DFT results

- Tl13Sb5O2 (space group P-1): r²SCAN ρ_calc 8.93 g cm⁻³, decomposition energy (negative if stable) 17 meV per atom, E_coh 2.54 eV atom⁻¹, total density of states (TDOS) at EF 0.06 per eV per atom
- Er6Cu6BeSi5 (space group P31m), (2-1-12) slab: r²SCAN surface formation energy 1.35 J m-2